Calculated properties

When RaGa2GeSe6 (space group P1) is calculated with r2SCAN+rVV10, the mean Bader effective charge QB of Ra is 1.57 e, the mean Bader effective charge QB of Ga is 1.06 e, the mean Bader effective charge QB of Ge is 1.02 e and the mean Bader effective charge QB of Se is -0.78 e.
We ran r2SCAN+rVV10 on the lead tin telluride PbSn₃Te₄ (space group Pm-3m) and found that its mean Bader effective charge QB of Pb is 0.74 e, its mean Bader effective charge QB of Sn is 0.69 e and its mean Bader effective charge QB of Te is -0.70 e.
When the barium gallium arsenide Ba₇Ga₄As₉ (space group Pmmn) is calculated with r2SCAN+rVV10, the mean Bader effective charge QB of Ba is 1.34 e, the mean Bader effective charge QB of Ga is 0.54 e and the mean Bader effective charge QB of As is -1.28 e.
We ran r2SCAN meta-GGA on the hafnium iron palladium antimonide Hf₂FePdSb₂ (space group I-42d) and found that its mean Bader effective charge QB of Hf is 1.57 e, its mean Bader effective charge QB of Fe is -0.87 e, its mean Bader effective charge QB of Pd is -1.26 e and its mean Bader effective charge QB of Sb is -0.51 e.
We ran r2SCAN+rVV10 on Ce4N2Te2Se (space group C2/m) and found that its mean Bader effective charge QB of Ce is 1.76 e, its mean Bader effective charge QB of N is -1.62 e, its mean Bader effective charge QB of Te is -1.24 e and its mean Bader effective charge QB of Se is -1.30 e.
We ran r2SCAN meta-GGA on the titanium niobium gallium carbide Ti₃NbGa₂C₂ (space group P3m1) and found that its mean Bader effective charge QB of Ti is 1.52 e, its mean Bader effective charge QB of Nb is 1.23 e, its mean Bader effective charge QB of Ga is -0.88 e and its mean Bader effective charge QB of C is -2.01 e.
When TaFeCoPt intermetallic (space group Pmmm) is calculated with r2SCAN meta-GGA, the mean Bader effective charge QB of Ta is 1.39 e, the mean Bader effective charge QB of Fe is 0.17 e, the mean Bader effective charge QB of Co is -0.23 e and the mean Bader effective charge QB of Pt is -1.33 e.
We ran r2SCAN meta-GGA on the sodium zinc hydride Na₃ZnH₅ (space group I4/mcm) and found that its mean Bader effective charge QB of Na is 0.86 e, its mean Bader effective charge QB of Zn is 0.54 e and its mean Bader effective charge QB of H is -0.62 e.